DFT results

According to PBEsol+SOC, IrB2 (space group Pmmn) has a density of states within about 0.2 eV of the Fermi energy of 0.280 states/eV per atom.